DFT results

Formula; Space group; Method; Heat of formation [eV atom⁻¹]; lab value
zinc-blende InSb; F-43m; r2SCAN+rVV10; -0.2; formation enthalpy = -7.44 kcal/mol (298 K)